Simulation summary

Calculations on YbPd2Pt [P4/mmm] (+1.6% biaxial strain in the (001) plane, other dimensions held) with HSE06 hybrid DFT yield a calculated band gap of 0.0 eV.
With GGA-PBEsol, we obtain for Hf₃BN₂ [Immm] a mean atomic volume of 12 Å³/atom.